crystal	space group	case	functional	workfunction [eV]
YNi4Si(110) surface	Cmmm, #65	top layer YNi, then Ni	r2SCAN	3.5
Sr2NiO4	Fd-3m	(311) surface, ending in O over Sr	r2SCAN	3.0
Ir2B3(10-11) surface	P6_3/mmc, #194	top layer B, then B and IrB	r2SCAN	5.3
MgGa5O8(310) surface	F-43m, #216	top layer 2 O, then MgGa3	r2SCAN	3.3
marcasite-type ruthenium diarsenide(101) surface	Pnnm, #58	top layer As, then Ru	r2SCAN	4.8
Tb2Mo3Si4	P21/c	(001) surface, ending in Mo over Tb	r2SCAN	3.5
Pd5CdP(100) surface	P4/mmm, #123	top layer a half-occupied layer of Pd2Cd, then Pd3P	r2SCAN	4.5
ZrNbO4(101) surface	I4_1md, #109	top layer Zr, then O	r2SCAN	2.1
Sr4ZnIn3(110) surface	P4/mmm, #123	top layer Sr4ZnIn3, then Sr4ZnIn3	r2SCAN	3.0
HoTi2Ga4(101) surface	I4/mmm, #139	top layer 2 Ga, then Ti	r2SCAN	4.5
LaIr4B4(100) surface	P4_2/n, #86	top layer a half-occupied layer of La, then Ir	r2SCAN	3.1
Heusler DyPd2Sn(100) surface	-	top layer 2 Pd, then DySn	r2SCAN	4.5
Mg9Si5	P63/m	(0001) surface, ending in Mg3Si over Si	r2SCAN	3.1
CaNi2Si2(001) surface	I4/mmm, #139	top layer a half-occupied layer of Ca, then Si	r2SCAN	2.3
Ti4Ir2O(110) surface	Fd-3m, #227	top layer Ti3Ir2O, then Ti2Ir	r2SCAN	3.9
Zr2Au2In	P4/mbm	(100) surface, ending in In over Au	r2SCAN	4.6
Tb2Ni2Sn(110) surface	P4/mbm, #127	top layer a half-occupied layer of Tb, then 2 Sn	r2SCAN	3.8
Sc2Pt4GaAl	P-3m1	(10-10) surface, ending in half a plane of GaAl over ScPt2	r2SCAN	4.0
DyCr4Al8(101) surface	I4/mmm, #139	top layer a half-occupied layer of Al, then Al and Cr2Al2	r2SCAN	4.4
La2MnPt3Si4	P-4m2	(001) surface, ending in La over Pt, 2 Si, Pt, La and Si	r2SCAN	2.6
L12 HoAl3(110) surface	-	top layer a half-occupied layer of Al, then HoAl	r2SCAN	3.9
Nb2Ir2InSb	I-42d	(101) surface, ending in Ir over NbSb	r2SCAN	4.2
Ca3Au3In	Pnma	(100) surface, ending in Ca over In	r2SCAN	2.8
Ti3AlC4	Pm-3m	(110) surface, ending in half a plane of Ti2C2 over TiAlC2	r2SCAN	4.5